Computed values

formula & space group & method & lowest optical phonon at the zone centre (negative if imaginary) [cm⁻¹] & mean electronic relative permittivity & long-wavelength refractive index (mean over directions) \\
\hline
Ba2LaTaO6 & P21/c & DFT-r2SCAN & 29.74 & 4.311 & 2.076 \\